Simulation summary

r²SCAN gives MgScZr₂N₄ (#74) an occupation n_3d per Sc atom of 1.5, an occupied Sc 3d band center relative to the Fermi level of -4.01 eV, an occupation n_4d per Zr atom of 2.2, an occupied Zr 4d band center relative to the Fermi level of -4.65 eV, an occupation n_2p per N atom of 4.3 and an occupied N 2p band center relative to the Fermi level of -4.40 eV.

r2SCAN+rVV10 gives phosphorus trioxide (#14) an occupation n_3p per P atom of 1.8, an occupied P 3p band centre relative to the VBM of -4.59 eV, an occupation n_2p per O atom of 4.6 and an occupied O 2p band centre relative to the VBM of -5.17 eV.

r²SCAN gives YFeNiP₂ (#119) an occupation n_4d per Y atom of 2.3, an occupied Y 4d band center relative to the Fermi level of -3.58 eV, an occupation n_3d per Fe atom of 7.0, an occupied Fe 3d band center relative to the Fermi level of -2.28 eV, an occupation n_3d per Ni atom of 8.9 and an occupied Ni 3d band center relative to the Fermi level of -2.75 eV.

r2SCAN+rVV10 gives C₁₂H₁₆N₆O₂ (#15) an occupation n_2p per N atom of 3.7 and an occupied N 2p band centre relative to the VBM of -4.63 eV.

r²SCAN gives ScPd5Si (P4/mmm) an occupation n_3d per Sc atom of 1.7, an occupied Sc 3d band center relative to the Fermi level of -2.57 eV, an occupation n_4d per Pd atom of 9.3, an occupied Pd 4d band center relative to the Fermi level of -3.14 eV, an occupation n_3p per Si atom of 2.7 and an occupied Si 3p band center relative to the Fermi level of -4.21 eV.

r²SCAN predicts that LiPuHfS₄ (#74) has an occupation n_6d per Pu atom of 2.0, an occupation n_5f per Pu atom of 5.3, an occupied Pu 5f band centre relative to the VBM of -0.95 eV, an occupation n_5d per Hf atom of 2.5, an occupation n_3p per S atom of 4.7 and an occupied S 3p band centre relative to the VBM of -3.52 eV.

r²SCAN predicts that Ag₅BS₄ (#59) has an occupation n_4d per Ag atom of 9.8, an occupied Ag 4d band center relative to the Fermi level of -4.30 eV, an occupation n_2p per B atom of 2.3, an occupation n_3p per S atom of 4.7 and an occupied S 3p band center relative to the Fermi level of -3.94 eV.

r²SCAN predicts that VWIr₂ (#65) has an occupation n_3d per V atom of 3.8, an occupied V 3d band center relative to the Fermi level of -1.96 eV, an occupation n_5d per W atom of 4.9, an occupied W 5d band center relative to the Fermi level of -3.24 eV, an occupation n_5d per Ir atom of 7.9 and an occupied Ir 5d band center relative to the Fermi level of -3.56 eV.

r²SCAN predicts that Sc₆SiS₄ (#63) has an occupation n_3d per Sc atom of 2.0, an occupied Sc 3d band center relative to the Fermi level of -2.84 eV, an occupation n_3p per Si atom of 3.4, an occupied Si 3p band center relative to the Fermi level of -2.41 eV, an occupation n_3p per S atom of 4.7 and an occupied S 3p band center relative to the Fermi level of -5.56 eV.

r²SCAN gives Nb₃Ru₂Ir (#65) an occupation n_4d per Nb atom of 4.1, an occupied Nb 4d band center relative to the Fermi level of -2.92 eV, an occupation n_4d per Ru atom of 7.3, an occupied Ru 4d band center relative to the Fermi level of -2.85 eV, an occupation n_5d per Ir atom of 7.9 and an occupied Ir 5d band center relative to the Fermi level of -3.47 eV.

r2SCAN+rVV10 gives PdTeI (#131) an occupation n_5p per I atom of 5.2 and an occupied I 5p band center relative to the Fermi level of -3.01 eV.

r2SCAN+U predicts that Ba₂MnPoO₆ (#225) has an occupation n_2p per O atom of 5.1 and an occupied O 2p band centre relative to the VBM of -2.76 eV.

r2SCAN+rVV10 gives LiTlSn₂Br₆ (#146) an occupation n_6s per Tl atom of 2.0, an occupied Tl 6s band centre relative to the VBM of -4.62 eV, an occupation n_6p per Tl atom of 0.8, an occupation n_5s per Sn atom of 1.9, an occupied Sn 5s band centre relative to the VBM of -5.58 eV and an occupation n_5p per Sn atom of 1.5.

r²SCAN gives Ni₆InSb (#25) an occupation n_3d per Ni atom of 8.9, an occupied Ni 3d band center relative to the Fermi level of -1.75 eV, an occupation n_5s per In atom of 1.3, an occupied In 5s band center relative to the Fermi level of -7.01 eV, an occupation n_5p per In atom of 2.6 and an occupied In 5p band center relative to the Fermi level of -3.88 eV.

r²SCAN gives K2BaCeO4 (P2/m) an occupation n_3p per K atom of 6.0, an occupied K 3p band centre relative to the VBM of -12.67 eV, an occupation n_5p per Ba atom of 5.9, an occupied Ba 5p band centre relative to the VBM of -10.42 eV, an occupation n_5d per Ce atom of 1.5 and an occupied Ce 5d band centre relative to the VBM of -1.71 eV.

r2SCAN+U gives Ca₂MgFeSi₄O₁₂ (#5) an occupation n_3d per Fe atom of 6.2, an occupied Fe 3d band centre relative to the VBM of -3.26 eV, an occupation n_3p per Si atom of 0.9, an occupied Si 3p band centre relative to the VBM of -6.72 eV, an occupation n_2p per O atom of 5.2 and an occupied O 2p band centre relative to the VBM of -4.93 eV.

r²SCAN predicts that Ta₄CSe₅ (#12) has an occupation n_5d per Ta atom of 3.9, an occupation n_2p per C atom of 3.3, an occupied C 2p band center relative to the Fermi level of -5.73 eV, an occupation n_4p per Se atom of 4.4 and an occupied Se 4p band center relative to the Fermi level of -4.07 eV.

r2SCAN+rVV10 gives Tl₃Bi₂Cl₆F₃ (#150) an occupation n_6p per Bi atom of 1.3, an occupied Bi 6p band centre relative to the VBM of -3.61 eV, an occupation n_3p per Cl atom of 5.4, an occupied Cl 3p band centre relative to the VBM of -1.63 eV, an occupation n_2p per F atom of 5.6 and an occupied F 2p band centre relative to the VBM of -3.44 eV.

r²SCAN gives PdPt5Ga2 (Pbam) an occupation n_4p per Ga atom of 2.1 and an occupied Ga 4p band center relative to the Fermi level of -4.75 eV.

r²SCAN predicts that LaAgGa₆ (#123) has an occupation n_5d per La atom of 2.1, an occupied La 5d band center relative to the Fermi level of -2.75 eV, an occupation n_4f per La atom of 0.2, an occupied La 4f band center relative to the Fermi level of -1.44 eV, an occupation n_4d per Ag atom of 9.6 and an occupied Ag 4d band center relative to the Fermi level of -6.04 eV.

r2SCAN+U predicts that Ba₂CaCuMo₂F₁₄ (#15) has an occupation n_5p per Ba atom of 6.0, an occupied Ba 5p band centre relative to the VBM of -11.26 eV, an occupation n_3d per Cu atom of 9.1, an occupied Cu 3d band centre relative to the VBM of -2.14 eV, an occupation n_4d per Mo atom of 3.9 and an occupied Mo 4d band centre relative to the VBM of -2.51 eV.

r2SCAN+U gives MnV₄O₁₂ (#5) an occupation n_3d per Mn atom of 4.7, an occupied Mn 3d band centre relative to the VBM of -4.12 eV, an occupation n_3d per V atom of 2.9, an occupied V 3d band centre relative to the VBM of -3.31 eV, an occupation n_2p per O atom of 4.7 and an occupied O 2p band centre relative to the VBM of -2.41 eV.

r2SCAN+U predicts that Ba₂FeTeO₆ (#139) has an occupation n_5p per Te atom of 1.2, an occupied Te 5p band centre relative to the VBM of -6.66 eV, an occupation n_2p per O atom of 5.2 and an occupied O 2p band centre relative to the VBM of -3.41 eV.

r²SCAN predicts that Sr₂Zn₃Ga₅ (#72) has an occupation n_3d per Zn atom of 9.9, an occupied Zn 3d band center relative to the Fermi level of -7.52 eV, an occupation n_4s per Ga atom of 1.3, an occupied Ga 4s band center relative to the Fermi level of -6.27 eV, an occupation n_4p per Ga atom of 2.8 and an occupied Ga 4p band center relative to the Fermi level of -2.78 eV.